DFT results

[LDA] Li4NCl (R-3m), (0001) plane strained biaxially by +1%, remaining dimensions unchanged: mean electron mass = 0.42 m_e
[r2SCAN+rVV10] HfNb (Fd-3m): volume = 20 Å³/atom
[HSE06] PtPN (P213): density = 11.03 g/cm³, mean distance to the nearest neighbour = 1.846 Å, lattice constant a = 5.249 Å, mean distance from N to its nearest neighbour = 1.665 Å, mean distance from P to its nearest neighbour = 1.665 Å
[PBEsol+DMFT] VMoN (P31m), on the lattice of TiMoN: largest lasting moment of a d shell in the paramagnet = 0.314 μB, largest instantaneous moment of a d shell = 1.853 μB, mass enhancement of the quasiparticles = 1.317
[HSE06] BaSrZnMoO6 (F-43m): calculated band gap = 3.7 eV
[PBEsol] TaNb2Ru2N5 (P3m1): density of states within about 0.2 eV of the Fermi level = 0.817 states/eV per atom
[WC] MgYCu2 (Fm-3m): volume = 17 Å³/atom
[MACE-MPA-0 (machine-learned potential)] Cd4Zn2S3Se3 (P3m1): bulk modulus = 48 GPa
[PET-MAD-S 1.6 (machine-learned potential)] Ti3Pt4 (I4/mmm), -0.8% uniaxial strain along [100]: lowest optical phonon at the zone centre (negative if imaginary) = 57.04 cm⁻¹
[HISS] In2Au4AsBi (I4/mmm) (remark: doubtful: it relaxed to a cell whose proportions differ from the given one's by over 8%): volume = 23 Å³/atom
[r2SCAN] In3Ga2P2As3 (R3m): volume = 25 Å³/atom
[r2SCAN] BaPdZn2Si (I4mm), strained +4.5% in shear between [110] and [001]: calculated band gap = 0.0 eV
[PBEsol] Ta4ZrVN6 (P-6): elastic constant C33 = 652.2 GPa, elastic constant C44 = 185.0 GPa, Poisson's ratio (Hill average) = 0.249, longitudinal speed of sound in a polycrystal = 6.763 km/s, transverse speed of sound in a polycrystal = 3.909 km/s, elastic Debye temperature = 579.3 K
[r2SCAN] Sr2RhGa (R3m) (remark: doubtful): mean Fermi velocity = 4.161 10⁵ m/s
[PET-OMat-S (machine-learned potential)] Sc3Hf2ZrRu6 (Immm): bulk modulus = 168 GPa
[AM05] trihafnium tetranitride (C2/m): calculated band gap = 0.9 eV; vs experiment: Hf3N4 (cubic (c-Hf3N4), I-43d): band gap = 1.8 eV
[r2SCAN+D3(BJ)] InGa2AlAs4 (Pmm2), +0.8% isotropic strain within the (001) plane: energy relative to the unstrained cell = 1.029 meV/atom, mean in-plane stress, positive in tension = 0.860 GPa
[BLYP+D3(BJ)-ATM] BeZn3Te4 (P-43m), (001) plane strained biaxially by +3%, remaining dimensions unchanged (remark: without LO-TO splitting): top optical phonon = 390 cm-1
[HSE06] Mo3WO8 (Pm-3m) (remark: doubtful: the cells may be in different spin or electronic states, so their differences needn't come from the stated change): highest zone-centre vibration of the computed cell = 719.4 cm⁻¹
[vdW-DF2] Hf2TiV3In2C2 (Fmmm): energy of formation = -0.2 eV/atom
[PBEsol] Mg2Pt6B (Fm-3m) (remark: without LO-TO splitting): top optical phonon = 635 cm-1
[PBEsol] Rh3Cu6InSn2 (C2/m), strained +4.5% in shear between [010] and [100] (remark: without LO-TO splitting): top optical phonon = 241 cm-1
[r2SCAN+D3(BJ)-ATM] LiAg4Br5 (I4/m): calculated smallest direct gap = 2.524 eV
[PBEsol] Fr2Cs3HBr4 (Cm) (remark: doubtful: the cell and its end members may not have kept one structure): energy of mixing from Fr5HBr4 and Cs5HBr4 in the I4/m structure = 0.761 meV/atom
[LDA] SrMgBr2 (R-3m): calculated band gap = 0.2 eV
[PET-OMat-S (machine-learned potential)] LaAuZn2Si (Imm2): shear modulus (Hill average) = 42.51 GPa, Young's modulus (Hill average) = 109.6 GPa, Poisson's ratio (Hill average) = 0.289, longitudinal speed of sound in a polycrystal = 4.146 km/s, transverse speed of sound in a polycrystal = 2.257 km/s, elastic Debye temperature = 277.6 K
[r2SCAN] ZrPd2Ga (Fm-3m) (remark: without LO-TO splitting): top optical phonon = 181 cm-1
[PBEsol] rubidium cadmium trichloride (P63/mmc), +1.5% isotropic strain within the (10-10) plane: energy relative to the unstrained cell = 1.264 meV/atom, mean in-plane stress, positive in tension = 0.461 GPa
[r2SCAN] Li2CaMgBr4Cl2 (P1): longest distance from Ca to its first shell of neighbours = 2.931 Å
[PBEsol] CsRb2ReO4 (I-4): volume = 22 Å³/atom
[HSEsol] BaSr3Ni4Si4 (I4mm): density of states within about 0.4 eV of the Fermi level = 0.504 states/eV per atom
[HSE06] Y6Ge3Se2S (C2/m): density of states within about 0.4 eV of the Fermi level = 0.163 states/eV per atom